DFT results

NiSi [Pnma], C_Ni–N_Ni defect pair, with both C and N off-center,, MnP prototype, supercell of 96 sites, d = 2.80 Å, d_site = 2.65 Å, no host neighbours in common, C next to 4 Si, N next to 3 Si and 1 Ni by r²SCAN → minimum N-Si distance 1.79 angstrom, distance of the nitrogen atom from its nominal lattice position 1.05 angstrom